Simulation summary

With r2SCAN-L, we obtain for Co4Ga3Al (space group R-3m) a near-Fermi-level density of states (DOS, window half-width ≈ 0.2 eV) of 0.626 states/eV per atom.
Calculations on Al4 Hf2 Y1 (space group I4/mmm, #139) with DFT (PBEsol) yield a near-Fermi-level density of states (DOS, window half-width ≈ 0.2 eV) of 0.806 states/eV per atom.
Calculations on Co7 Mn1 (space group Fm-3m, #225) (pressurized to 9 GPa) with OFR2 yield a near-Fermi-level density of states (DOS, window half-width ≈ 0.2 eV) of 1.235 states/eV per atom, a spin polarization around the Fermi energy of -19.63 % and a highest spin moment of any atom of 2.207 μB.
With MS2, we obtain for N1 Zr4 (space group Pm-3m, #221) a near-Fermi-level density of states (DOS, window half-width ≈ 0.2 eV) of 0.826 states/eV per atom.
With DFT (PBEsol), we obtain for PtMn7 (space group P-6m2) a near-Fermi-level density of states (DOS, window half-width ≈ 0.2 eV) of 1.216 states/eV per atom, a Voigt–Reuss–Hill shear modulus of 166.1 GPa, a VRH Young's modulus of 422.7 GPa, an elastic constant C11 of 529.3 GPa, an elastic constant C12 of 217.2 GPa and an elastic constant C13 of 176.5 GPa.
With r2SCAN meta-GGA, we obtain for Al1 Mn3 Te6 (space group Pm, #6) (pressurized to 3 GPa) a near-Fermi-level density of states (DOS, window half-width ≈ 0.2 eV) of 0.438 states/eV per atom, a spin polarization around the Fermi energy of 29.48 % and a highest spin moment of any atom of 3.649 μB.
With r2SCAN meta-GGA, we obtain for Ti2FePtCo2Al2 (space group P-4m2) a near-Fermi-level density of states (DOS, window half-width ≈ 0.2 eV) of 0.331 states/eV per atom, a spin polarization around the Fermi energy of 97.46 % and a highest spin moment of any atom of 1.198 μB.
With DFT (PBEsol), we obtain for Eu1 Pt1 (space group Cmcm, #63) (remark: doubtful: the average over energy may be far from the value at the Fermi level itself, and can even change the other way) a near-Fermi-level density of states (DOS, window half-width ≈ 0.2 eV) of 4.206 states/eV per atom.